Simulation summary

Fe1 P1 W1(210) slab [Pnma] by DFT-r2SCAN -> surface energy 2.01 J/m^2
Ca2 Ge4 Mg4 Nd1(10-1) slab [C2/m] by DFT-r2SCAN -> surface energy 0.68 J/m^2